DFT results

Calculations on Mn5Si3B [P-62m] with DFT-r2SCAN yield a ρ of 5.98 g/cm³, an energy above the convex hull of competing phases of 30 meV atom⁻¹, an E$_{coh}$ per atom of 4.38 eV/atom and a N(E$_F$) of 0.30 per eV per atom.
Calculations on a neutral missing La atom (VLa) in La$_4$CuAu$_2$As$_8$ [C2] (La-rich) with DFT-r2SCAN yield an E$_{form}$ of 4.8 eV.
With DFT-HSE06, we obtain for CaBiO$_2$Cl [Cmcm] a calculated bandgap energy of 4.5 eV.
Calculations on KAl$_2$PSe$_2$ [P$\bar{4}$m2] with DFT-r2SCAN yield a ρ of 3.21 g/cm³, an energy above the convex hull of competing phases of 48 meV atom⁻¹ and an E$_{coh}$ per atom of 3.85 eV/atom.